DFT results

Ge (Fd-3m), in uniaxial strain normal to (100), lateral lattice held; PBEsol (remark: not checked against measurements); theoretical strength σ_th without Poisson contraction (uniaxial strain, first Cauchy stress peak): 16.5 GPa; critical engineering strain ε_c at peak tensile stress: 30 %